DFT results

Calculations on Mg solute at the (10-11)[1-210] symmetrical tilt grain boundary in hcp Ru (area per solute atom of 0.66 nm²) with PBEsol (remark: the same calculation in r2SCAN missed its lab check) yield an E<sub>seg</sub> at the most favorable segregation site, relative to a substitutional site in bulk Ru (negative if bound) of -0.32 eV.